Calculated properties

| Formula | Theory | Remark | Result |
|---|---|---|---|
| bcc sodium(100) on top of cubic tantalum carbide (100) | r2SCAN+rVV10 | - | W_sep 0.81 J/m²; smallest cross-interface atomic separation 2.46 angstrom; V_CPD -1.02 eV |
| cubic hafnium oxide (111) on top of hexagonal gallium nitride (101̄0) | r2SCAN+rVV10 | - | W_sep 1.75 J/m²; smallest cross-interface atomic separation 1.92 angstrom; interfacial dipole shift -0.08 eV |
| pentaniobium trisilicide/silicon(111), with Ir segregated at the interface | r2SCAN with HSE06 band edges | this method failed its lab check | n-SBH 0.51 eV; p-SBH 0.61 eV |
| CsCl-type NdZn(110) on top of cubic lanthanum hafnate (110) | r2SCAN+rVV10 | this method failed a lab check: work of separation | W_sep 1.10 J/m² |